formula, space group, method, Allen-Dynes logarithmic average frequency ωln calculated with the r2SCAN functional [meV], electron–phonon coupling constant times mean square phonon energy in r2SCAN [meV²]
TaNbC, "P3m1, no. 156", r2SCAN meta-GGA, 21.8, 258